Computed values

formula, symmetry, case, experiment, functional, remark, electron work function [eV]
FeS, -, "Au-for-Fe substitution in a sheet, 12.5% Au", -, LDA, -, 4.80
ThCd3, -, "(0001) film, about 10 Å thick", -, r2SCAN+SOC, -, 3.55
FeSi, -, "(10-10) film, about 7 Å thick, with Pb for the outermost Si", -, vdW-DF-cx, -, 4.40
NaOH, -, "P-for-O substitution in a sheet, 25% P", -, HSE06, doubtful, 4.59
CrB, -, "(001) film, about 7 Å thick, with W for the outermost Cr", -, LDA, doubtful, 4.71
breithauptite (NiSb), -, "(101̄0) face, 10.3 Å film", -, PBE, -, 4.46
MgFeF₄, "Cmmm, No. 65", "(100) face, 13.3 Å film", -, LDA, -, 5.76
TiTaC₂, "R3̄m, No. 166", "(112̄0) face, 9.3 Å film", -, rev-vdW-DF2, -, 4.29
MnP-type NiSi, Pnma, "(100) surface, 5.1 Å film", NiSi (Pnma): work function 4.7 eV, PBE, -, 4.81
FeB-type TiSi, -, "(001) face, 7.5 Å film", -, PBEsol, -, 4.11
Bi4Te2Se, R-3m, "(11-20) surface, 6.6 Å film", -, PBE, -, 4.11
Fe₂NiO₃, -, "(001) film, about 13 Å thick, with Cr for the outermost Fe", -, PBEsol, -, 2.83
AuInSn, "R3̄m, No. 166", "(0001) face, 7.6 Å film", -, PBEsol, -, 4.31
ZnCdO2, -, "(110) film, about 9 Å thick ({100} on the underlying cubic axes), with Mn for the outermost Cd", -, r2SCAN, -, 3.97
TiNbO₄, "Cmmm, No. 65", "(100) face, 13.2 Å film", -, PBEsol, -, 4.79
Ti₂W₃, "C2/m, No. 12", "(100) face, 19.3 Å film", -, PBEsol, -, 4.41
CrB-type SrSi, -, "(001) face, 8.1 Å film", -, r2SCAN+rVV10, -, 3.05
In2AuSb3, Imm2, "(010) surface, 7.0 Å film", -, PBEsol, -, 4.82
CsCl-type RuTi, -, "(110) face, 12.9 Å film", -, PBEsol, -, 4.52
W₃Ge₂Si₄, "C2/m, No. 12", "(100) face, 17.9 Å film", -, r2SCAN+SOC, -, 4.72
YAg₂, "I4/mmm, No. 139", "(100) face, 9.1 Å film", -, PBE, -, 3.50
TaNb₂C₃, "Immm, No. 71", "(001) face, 19.0 Å film", -, WC, -, 3.90
IrCoSi2, -, "(001) film, about 9 Å thick, with Ru for the outermost Ir", -, WC, -, 4.60
ZrGeSi, "Fdd2, No. 43", "(010) face, 4.6 Å film", -, PBEsol, -, 3.92
C, -, "F substitutional in a sheet, 1 in 32", -, r2SCAN, -, 4.84
rutile IrO₂, -, "(100) face, 11.4 Å film", -, PBEsol, -, 6.20
SnSiTe, -, sheet, -, r2SCAN, -, 4.85
FeSi-type RhSn, -, "(001) face, 5.1 Å film", -, PW91, -, 4.52
CoAuSi2, Pmn21, "(010) surface, 11.0 Å film", -, PBE, -, 4.80
TaVC₂, "P4/mmm, No. 123", "(110) face, 6.5 Å film", -, PBEsol, -, 3.83
Nb, Im-3m, "(110) surface, 6.9 Å film", "work function 4.33 eV ((110) face, photoelectric)", SCAN, -, 4.67
TaNb₅N₆, "P6̄2m, No. 189", "(101̄0) face, 8.9 Å film", -, RPBE, -, 3.48